{"compound": "B17H17S2", "space_group": "#2", "method": "r2SCAN+rVV10", "mean electron mass [m_e]": 5.30}
{"compound": "Rb3BS3", "space_group": "P21/c", "method": "r2SCAN+rVV10", "elastic constant (C46) [GPa]": 3.8}
{"compound": "AuInScZr", "space_group": "#99", "method": "DFT (r2SCAN)", "mean Bader charge (Sc) [e]": 1.48, "mean Bader charge (Zr) [e]": 1.18, "mean Bader charge (Au) [e]": -1.59, "mean Bader charge (In) [e]": -1.07}
{"compound": "Bi2SiTi6", "space_group": "#189", "method": "DFT (r2SCAN)", "plasma frequency [eV]": 1.25, "rms Fermi velocity [×10⁵ m/s]": 1.36, "resistivity times mean free path [×10⁻¹⁶ Ω m²]": 50.1, "lowest plasma frequency [eV]": 1.21, "highest plasma frequency [eV]": 1.32, "resistivity times mean free path along best axis [×10⁻¹⁶ Ω m²]": 44.0}
{"compound": "Ga2MnV", "space_group": "#123", "method": "DFT (r2SCAN)", "net moment [μB/atom]": 0.0}
{"compound": "Ba4Pd3ThO12", "space_group": "R-3m", "method": "DFT (r2SCAN)", "energy of formation [eV/atom]": -2.2}
{"compound": "Co3Si2Ti2", "space_group": "#160", "method": "DFT (r2SCAN)", "magnetisation [T]": 0.13, "spin polarisation at Fermi level [%]": 100}
{"compound": "Li6NBr3", "space_group": "Fm-3m", "method": "r2SCAN+SOC", "valence spin splitting [meV]": 0.00, "valence spin splitting coefficient α [eV Å]": 0.00, "conduction spin splitting [meV]": 0.00, "conduction spin splitting coefficient α [eV Å]": 0.00}